Simulation summary

Crystal; Symmetry; System; Method; Remark; Result
the reaction cyclo[C(CH2CH3)(SiCl)CHCHCHCH]* → cyclo[C(CH2CH3)(Si)CHCHCHCH]* + Cl* on Ni/Si-terminated NiSi(111); -; -; harmonic transition-state theory on r2SCAN+rVV10//rev-vdW-DF2; "the same calculation in rev-vdW-DF2 missed its lab check on barriers; the surface itself rearranges; the barrier may be too low, as DFT didn't follow the whole path"; "log₁₀ of the forward rate constant k_f (s⁻¹) at 200 °C 7.3; log₁₀ of the forward rate constant k_f (s⁻¹) at 300 °C 8.2; log₁₀ of the forward rate constant k_f (s⁻¹) at 400 °C 8.8; log10 of the backward rate constant in site⁻¹ s⁻¹ at 300 °C and unit coverages 2.4"
adsorbate-free monoclinic ZrO2(-111) surface; -; ordered monolayer of the sulfonic acid C18H38O3S (R-SO3H → RSO3* + H*, R = octadecyl, H* on a surface anion); optB88-vdW on rev-vdW-DF2 geometries; this kind of calculation missed its lab check; optimal packing density in terms of energy per molecule, comparing 2.25 and 4.51 2.25 molecules/nm²
aqueous conversion of [Cu(CH4N2S)(H2O)5]²⁺ (octahedral, doublet, ligand bound by 1 S) to [Cu(CH4N2S)(H2O)4]²⁺ (square pyramidal, doublet, ligand bound by 1 S); -; "balanced by liquid water; ligand, in any protonation state: thiourea"; ωB97M-V/SMD//B3LYP-D4 with no outer waters; "not checked against measurements; a structure keeps a stray imaginary mode"; change in standard Gibbs free energy at 25 °C -2.6 kJ/mol
a-HfO2 with a surface OH coverage of 6.7 per nm²; -; "reaction [C4H9S]* + Hf(OtBu)4 → OtBu* + [C4H9S]Hf(OtBu)3 (Hf(OtBu)4 = tetrakis(tert-butoxo)hafnium) at a full inhibitor layer of butanethiol (bound by BuSH + OH* → C4H9S* + H2O; 3.3 per nm²), less one molecule per cell,, 1.19 nm² cell, gas at 10 Pa"; transition-state theory on rev-vdW-DF2//r2SCAN+rVV10; "not checked against measurements; crowded by its periodic images; in the adsorbed product the ligand only bridges to the surface; no saddle was found; one patch of a glass that a learned potential made; the products lie above the transition state; with estimated vibrations"; "log10 of the net rate per site in s⁻¹ at 150 °C, ignoring competing reactions -11.5; log10 of the net rate per site in s⁻¹ at 250 °C, ignoring competing reactions -9.6; log10 of the net rate per site in s⁻¹ at 350 °C, ignoring competing reactions -9.0"
reaction Rh(cyclo[CH2CHCHCHCHCH])(EtCp)* → Rh(EtCp)* + cyclo[CH2CHCHCHCHCH]* on Rh(111); -; -; r2SCAN+rVV10//rev-vdW-DF2; "this method puts whole depositions too far uphill; the slab's lower magnetic state isn't used"; reaction energy relative to isolated adsorbed species, without coadsorbate interactions -0.43 eV
amorphous In-Ga-Zn oxide (In:Ga:Zn = 2:1:1); -; O atom (bonded to 3 In and 1 Zn at 2.06 to 2.29 Å), defect-free, quenched sample 5; DFT (r2SCAN); "such values missed their lab check; a learned potential made the glass; the sign means little, as η is near 1"; "NQCC C_Q for ¹⁷O 3.02 MHz; quadrupolar asymmetry parameter η_Q 0.90"
gas-phase ion-pair dissociation e⁻ + GeFBr → GeF⁺ + Br⁻ + e⁻; -; -; B2GP-PLYP-D3(BJ)//ωB97X-D3(BJ); not checked against measurements; thermochemical onset at 0 K 7.84 eV
YNi2Ge2; I4/mmm; r2SCAN structure; r2SCAN with spin–orbit coupling; -; Fermi velocity averaged over the Fermi surface 5.43 ×10⁵ m/s
amorphous In-Ga mixed oxide with a molar In-to-Ga ratio of 1:2; -; "O atom (bonded to 1 In and 2 Ga; 2.74 Å from the defect) at interstitial H (charge -1; as H on metal; nearest metals Ga at 1.5 Å, Ga at 2.1 Å, In at 2.8 Å, Ga at 2.8 Å and In at 2.9 Å)"; LAK on r2SCAN geometries; "such values missed their lab check; a learned potential made the glass; usually not the lowest form at this charge"; NQCC C_Q for ¹⁷O 5.53 MHz
gas-phase reaction SiCl(NMe2)3 → SiCl(NMe2)2 + NMe2; -; -; CCSD(T)//PBE0-D3(BJ); not checked against measurements; BDE at 298 K 414.1 kJ/mol
α-alumina; -; O self-interstitial neighboring an O self-interstitial, in its lowest form at each charge; hybrid DFT (HSE06); not checked against measurements; "(+2/+1) double donor level above the valence band 0.97 eV; pressure derivative of the (+2/+1) level position above the valence-band maximum -18 meV/GPa; d[E_C − ε(+2/+1)]/dP 69 meV/GPa"
amorphous InGaZnO4; -; In atom (bonded to 6 O at 2.11 to 2.56 Å), defect-free, quenched sample 5; HSE06 on r2SCAN geometries; "such values missed their lab check, which had only other elements; a learned potential made the glass"; ¹¹⁵In NMR quadrupolar coupling parameter C_Q 150 MHz